DFT results

formula & case & functional & remark & result \\
\hline
C₂H₄(ads) → CH₂CH(ads) + H(ads) on C54-TiSi₂(131) (Si/Ti termination, a < b < c) & - & harmonic transition-state theory on optB88-vdW//rev-vdW-DF2 & the same calculation in rev-vdW-DF2 missed its lab check on barriers; the barrier may be too low, as DFT didn't follow the whole path & log10(k_f/s⁻¹) at 200 °C 5.5; log10(k_f/s⁻¹) at 300 °C 6.9; log10(k_f/s⁻¹) at 400 °C 7.9; log₁₀(k_−1/s⁻¹), reverse step, per site with θ = 1 for each reacting adsorbate, T = 300 °C 5.3; log10 of the reaction probability per gas-surface collision at 300 °C -0.1 \\
reaction Mo((CH3)3CN)2(N(CH3)2)(NH3)* → Mo((CH3)3CN)2(N(CH3)2)(NH2)* + H* on Mo/N-terminated β-Mo2N(001) & - & harmonic transition-state theory on RPBE//rev-vdW-DF2 & the program warned about an electronic state; only an estimate, as no saddle converged & log10(k_f/s⁻¹) at 200 °C 6.1; log10(k_f/s⁻¹) at 300 °C 7.2; log10(k_f/s⁻¹) at 400 °C 7.9; log₁₀(k_−1/s⁻¹), reverse step, per site with θ = 1 for each reacting adsorbate, T = 300 °C -4.9 \\
the reaction C2H2* + O* → CHC* + OH* on Pt(111) & - & harmonic transition-state theory on rev-vdW-DF2 & this method missed its lab check on barriers & log10 k_fwd (s⁻¹ per site, unit coverages) at 200 °C -0.9; log10 k_fwd (s⁻¹ per site, unit coverages) at 300 °C 1.6; log10 k_fwd (s⁻¹ per site, unit coverages) at 400 °C 3.4; log₁₀(k_−1/s⁻¹), reverse step, per site with θ = 1 for each reacting adsorbate, T = 300 °C 6.6 \\
the reaction MoO2I2* + H* → MoO2I* + HI* on Mo(321) & - & harmonic transition-state theory on optB88-vdW//rev-vdW-DF2 & the same calculation in rev-vdW-DF2 missed its lab check on barriers; only an estimate, as no saddle converged & log10 k_fwd (s⁻¹ per site, unit coverages) at 200 °C -10.8; log10 k_fwd (s⁻¹ per site, unit coverages) at 300 °C -6.5; log10 k_fwd (s⁻¹ per site, unit coverages) at 400 °C -3.5 \\
bond scission of adsorbed CH₃C(C)OH that gives CH₃C(C)O* and H* on iridium (111) & - & harmonic transition-state theory on optB88-vdW//rev-vdW-DF2 & the same calculation in rev-vdW-DF2 missed its lab check on barriers & log10(k_f/s⁻¹) at 200 °C 10.2; log10(k_f/s⁻¹) at 300 °C 10.8; log10(k_f/s⁻¹) at 400 °C 11.2; log₁₀(k_−1/s⁻¹), reverse step, per site with θ = 1 for each reacting adsorbate, T = 300 °C 10.2 \\
reaction Rh(hfac)(CO)2* + H* → Rh(CO)2* + Hhfac* on Rh(111) & Hhfac: hexafluoroacetylacetone (enol), hfac: hexafluoroacetylacetonate & harmonic transition-state theory on optB88-vdW//rev-vdW-DF2 & the same calculation in rev-vdW-DF2 missed its lab check on barriers; the saddle is only one stage's, and another may be higher; DFT didn't follow the whole path & log10 k_fwd (s⁻¹ per site, unit coverages) at 200 °C -0.4; log10 k_fwd (s⁻¹ per site, unit coverages) at 300 °C 2.2; log10 k_fwd (s⁻¹ per site, unit coverages) at 400 °C 4.0; log₁₀(k_−1/s⁻¹), reverse step, per site with θ = 1 for each reacting adsorbate, T = 300 °C 6.1 \\
surface reaction NbBr₅(ads) + SiCl₃(ads) → NbBr₄(ads) + SiBrCl₃(ads) on Si-terminated NbSi₂(101̄2) & - & harmonic transition-state theory on r2SCAN+rVV10//rev-vdW-DF2 & the same calculation in rev-vdW-DF2 missed its lab check on barriers; further bonds break past the saddle & log10 k_fwd (s⁻¹ per site, unit coverages) at 200 °C 0.8; log10 k_fwd (s⁻¹ per site, unit coverages) at 300 °C 2.8; log10 k_fwd (s⁻¹ per site, unit coverages) at 400 °C 4.3; log₁₀(k_−1/s⁻¹), reverse step, per site with θ = 1 for each reacting adsorbate, T = 300 °C 3.9 \\
reaction Ru(C6H6)(chd)* → Ru(cyclo[CCHCHCHCHCH])(chd)* + H* on Ru(0001) precovered with 3.8 CO per nm² & 1.59 nm² cell, chd: 1,3-cyclohexadiene & harmonic transition-state theory on RPBE//rev-vdW-DF2 & the reactant is unbound in this method, so this means little & log10(k_f/s⁻¹) at 200 °C 7.4; log10(k_f/s⁻¹) at 300 °C 8.5; log10(k_f/s⁻¹) at 400 °C 9.2 \\
AlHI* → AlI* + H* on the Al-terminated Al₃Ti(110) surface & - & harmonic transition-state theory on RPBE//rev-vdW-DF2 & - & log10(k_f/s⁻¹) at 200 °C 10.0; log10(k_f/s⁻¹) at 300 °C 10.6; log10(k_f/s⁻¹) at 400 °C 11.0; log₁₀(k_−1/s⁻¹), reverse step, per site with θ = 1 for each reacting adsorbate, T = 300 °C 11.3 \\
the reaction SiF3* → SiF2* + F* on Si-terminated IrSi(011) (axes b < a < c) & - & harmonic transition-state theory on RPBE//rev-vdW-DF2 & - & log10(k_f/s⁻¹) at 200 °C 9.5; log10(k_f/s⁻¹) at 300 °C 10.0; log10(k_f/s⁻¹) at 400 °C 10.3; log₁₀(k_−1/s⁻¹), reverse step, per site with θ = 1 for each reacting adsorbate, T = 300 °C 5.6 \\
reaction SiH* → H* + Si* on Ru/Si-terminated CsCl-type RuSi(110) & - & harmonic transition-state theory on r2SCAN+rVV10//rev-vdW-DF2 & the same calculation in rev-vdW-DF2 missed its lab check on barriers & log10(k_f/s⁻¹) at 200 °C 8.0; log10(k_f/s⁻¹) at 300 °C 9.0; log10(k_f/s⁻¹) at 400 °C 9.7; log₁₀(k_−1/s⁻¹), reverse step, per site with θ = 1 for each reacting adsorbate, T = 300 °C 10.8 \\
*TiHCl → *TiCl + *H on the N/Ti-terminated TiN(100) facet & - & harmonic transition-state theory on r2SCAN+rVV10//rev-vdW-DF2 & the same calculation in rev-vdW-DF2 missed its lab check on barriers; the saddle has no imaginary mode on a rigid slab & log10(k_f/s⁻¹) at 200 °C -3.6; log10(k_f/s⁻¹) at 300 °C -0.7; log10(k_f/s⁻¹) at 400 °C 1.3; log₁₀(k_−1/s⁻¹), reverse step, per site with θ = 1 for each reacting adsorbate, T = 300 °C 9.3 \\